Calculated properties

Formula, Space group, Case, Theory, Remark, Result
trigonal Cd2 Mg1 Se6 Zn3, "P3m1, no. 156", "neutral missing cadmium atom (v_Cd) (site 2 of 2), cell size N_atoms = 36", r2SCAN meta-GGA, "doubtful: the moment doesn't fit the electron count, so bands are partly filled on this k-mesh", net magnetic moment of the simulation cell (spin only) 0.814 μ_B; maximum site-projected spin moment 0.116 μ_B
orthorhombic N2 Nb1 Y1, "Pnma, no. 62", -, OFR2, -, density of electronic states g(E) within roughly 0.4 eV on either side of the Fermi level 0.274 states/eV per atom
ZrAuCu, -, "(100) film, about 8 Å thick, with Ti for the outermost Au", DFT (PBEsol), -, total magnetic moment per atom 0.03 μB/atom
triclinic Cu4 S5 Se2 Sn2 Te1 Zn2, "P1, no. 1", intermediate pair, HSE06 hybrid DFT, -, lattice constant a 7.942 Å; b 10.49 Å; c 10.48 Å; shortest Te···Te pair distance d_min 4.266 Å
tetragonal Mn1 Si2 V1 Y1, "I-4m2, no. 119", "neutral antisite silicon on the manganese sublattice (Si_Mn), cell size N_atoms = 25", rMS-RPBEl, doubtful, density of electronic states g(E) within roughly 0.4 eV on either side of the Fermi level 0.478 states/eV per atom; near-EF spin polarization -9.84 %; net magnetic moment of the simulation cell (spin only) 2.791 μ_B; maximum site-projected spin moment 2.954 μ_B
WC-type NbN, "P-6m2, no. 187", "antimony substitutional on niobium (Sb_Nb), on 1 of 18 sublattice sites", PET-OMat-S (machine-learned potential), -, ΔE_sub 5.47 eV
trigonal As1 In4 P3(11-20) slab, "P3m1, no. 156", 8.4 Å thick film, r²SCAN+D3(BJ)-ATM, -, calculated bandgap energy 1.76 eV
trigonal Co1 Ru2, "P-3m1, no. 164", -, PBEsol+SOC, -, total magnetic moment per atom 0.28 μB/atom
tetragonal Pt3 Ru4(110) slab, "I4/mmm, no. 139", 9.5 Å thick film, r2SCAN meta-GGA, -, work function Φ 5.17 eV
cubic N1 Sc6 Sn2(111) slab, "Fm-3m, no. 225", 15.4 Å thick film, r2SCAN meta-GGA, -, density of electronic states g(E) within roughly 0.2 eV on either side of the Fermi level 1.164 states/eV per atom
monoclinic Nb2 Ta1 W8(001) slab, "C2/m, no. 12", 20.6 Å thick film, r2SCAN meta-GGA, -, density of electronic states g(E) within roughly 0.2 eV on either side of the Fermi level 0.570 states/eV per atom
Mg2PbF6, P-31m, -, r2SCAN meta-GGA, -, formation energy per atom -3.43 eV atom⁻¹
tetragonal Ag2 Sn1 Zn2(100) slab, "P4/mbm, no. 127", 7.8 Å thick film, r2SCAN meta-GGA, doubtful, density of electronic states g(E) within roughly 0.2 eV on either side of the Fermi level 0.322 states/eV per atom
monoclinic Mo1 S3 Se1 W1, "C2/m, no. 12", "2D slab, layer count 1", HSE06+D3(BJ), -, electron effective mass 0.36 m_0
Cl4 O1 Ru1 Tl1, -, "neutral missing chlorine atom (v_Cl) in a sheet, cell size N_atoms = 28", DFT (PBEsol), -, work function Φ 6.32 eV
CsCaAt3, P63/mmc, -, SCAN+rVV10, -, calculated largest gap near EF 3.201 eV; calculated highest occupied to lowest unoccupied eigenvalue gap 3.201 eV
tetragonal Ba1 Cu4 Pb3 Te8, "I4mm, no. 107", -, r2SCAN meta-GGA, -, crystallographic density Dx 7.064 g/cm³; mean nearest-neighbour distance 2.755 Å; lattice constant a 6.803 Å; c 20.66 Å; average distance from Ba to its 14 nearest neighbors 3.716 Å; average distance from Pb to its 14 nearest neighbors 3.952 Å
orthorhombic Cu1 Pt5, "Cmmm, no. 65", "neutral missing copper atom (v_Cu), cell size N_atoms = 36", DFT (PBEsol), -, density of electronic states g(E) within roughly 0.4 eV on either side of the Fermi level 1.073 states/eV per atom
tetragonal Ru4 Ta1 Ti3(110) slab, "P4/mmm, no. 123", 8.7 Å thick film, DFT (PBEsol), -, work function Φ 4.66 eV
monoclinic Ca1 Rb2 S3 Se1 Zn2, "Cm, no. 8", -, DFT-LDA, -, volume per atom 24.0 Å^3/atom
triclinic As1 In4 Sb3, "P-1, no. 2", "sulfur substitutional on arsenic (S_As), on 1 of 4 sublattice sites", HSE06 hybrid DFT, -, density of electronic states g(E) within roughly 0.4 eV on either side of the Fermi level 0.434 states/eV per atom
orthorhombic Ag3 Al8 Ir2 Ni2 Pt1, "Amm2, no. 38", -, r2SCAN meta-GGA, -, crystallographic density Dx 9.120 g/cm³; mean nearest-neighbour distance 2.568 Å; lattice constant a 6.037 Å; b 6.054 Å; c 12.32 Å; average distance from Pt to its 12 nearest neighbors 2.722 Å
triclinic Co2 Cu6 Ni5 Pt3, "P1, no. 1", -, EAM (force field), -, transverse wave speed cT in a polycrystalline solid 2.229 km/s; elastic-constant Debye temperature TD 328.9 K
monoclinic Ba1 Ca1 Sr2 Te4, "P2/m, no. 10", "bismuth substitutional on tellurium (Bi_Te) (next to 2 Ba, 1 Ca and 3 Sr), on 1 of 16 sublattice sites", PET-OMat-S (machine-learned potential), -, ΔE_sub 2.51 eV
tetragonal Ta3 Ti1, "P4/mmm, no. 123", "neutral missing tantalum atom (v_Ta) (next to 8 Ta), supercell of 32 atoms, under titanium-rich conditions", r2SCAN meta-GGA, -, E_f 2.64 eV
CsCl-type CaPd, Pm-3m, "(110) surface, 14.7 Å film", DFT (PBEsol), -, work function Φ 3.13 eV
hexagonal Pt2 Te1, "P6_3/mmc, no. 194", "phosphorus substitutional on tellurium (P_Te), on 1 of 8 sublattice sites", r²SCAN+SOC, -, density of electronic states g(E) within roughly 0.4 eV on either side of the Fermi level 0.424 states/eV per atom
Hf4CN3, P-3m1, "(11-20) surface, 7.9 Å film", DFT (PBEsol), -, work function Φ 3.84 eV
SrMgZn2Si2, P-3m1, -, DFT (PBEsol), -, density of electronic states g(E) within roughly 0.2 eV on either side of the Fermi level 0.223 states/eV per atom; arithmetic mean of the Voigt and Reuss shear moduli 33.64 GPa; Hill-averaged Young's modulus 84.89 GPa; elastic stiffness constant C11 141.0 GPa; elastic stiffness constant C12 45.69 GPa; elastic stiffness constant C13 40.38 GPa
CuCrS2, R3m, "neutral Cr-on-Cu antisite, 28-atom cell", DFT (PBEsol), -, mean outward displacement of first-shell atoms from the defect site 0.004 Å; maximum displacement of a host atom from its unrelaxed position 0.056 Å
hexagonal B4 Ir3 Zr1, "P6_3/m, no. 176", "oxygen substitutional on boron (O_B) (6-fold site), on 1 of 16 sublattice sites", rMS-RPBEl, doubtful: it includes the strain energy of another functional's geometry, ΔE_sub 1.19 eV
tetragonal Au1 Ga1 Mg2 Se4(100) slab, "I-42m, no. 121", 5.9 Å thick film, DFT (PBEsol), -, surface formation energy 0.55 J/m^2